Calculated properties

HSE12s run on GaBP2 (No. 156), ε_biax = +3% in the (0001) plane finished: calculated minimum direct band gap = 0.954 eV
r2SCAN run on SiTe2 (No. 122) (remark: doubtful: two programs disagree under PBEsol) finished: directionally averaged lattice thermal conductivity κL at 300 K = 3.008 W/m·K, κph(300 K) perpendicular to the c axis = 2.780 W/m·K, lattice thermal conductivity parallel to c (300 K) = 3.464 W/m·K, direction-averaged lattice contribution to the thermal conductivity at 300 K with every element isotopically pure = 3.106 W/m·K
MS-PBEl run on BaSnWO6 (No. 149) finished: electron effective mass = 0.70 m0
HSE06 run on ScZr4Al (Cmmm) finished: average volume per atom = 22.3 Å^3/atom
r2SCAN run on Sn4Si3C (P3m1) finished: average volume per atom = 24.4 Å^3/atom
MACE-MPA-0 (machine-learned potential) run on CdZr3N4 (No. 139) finished: Voigt–Reuss–Hill shear modulus = 103.1 GPa, Young's modulus E in the Hill approximation = 266.5 GPa, elastic stiffness coefficient c11 = 391.5 GPa, elastic stiffness coefficient c12 = 147.5 GPa, elastic stiffness coefficient c13 = 133.9 GPa, elastic stiffness coefficient c33 = 322.1 GPa
PBEsol run on Pd4Cu (No. 139) (remark: doubtful) finished: electronic density of states near the Fermi level (within about 0.2 eV) = 1.722 states/eV per atom
mTASK run on SrMg4S3O2 (Cm) (remark: doubtful) finished: hole effective mass mh* harmonically averaged over directions = 0.814 m0
GAM run on In2Ga3As2Sb3 (R3m), +1% biaxial strain in the (10-10) plane finished: energy difference ΔE with respect to the unstrained lattice = 1.278 meV atom⁻¹, direction-averaged in-plane stress σip (positive for tension) = 0.782 GPa
HSE06 run on Ba2P (Pnnm) finished: average volume per atom = 46.2 Å^3/atom
r2SCAN run on ZrSe2 (Pbca) finished: average volume per atom = 23.2 Å^3/atom
PBEsol run on Sc2HfO (P63/mmc) (remark: without LO-TO splitting) finished: maximum zone-center phonon frequency (no LO-TO splitting) = 387 cm-1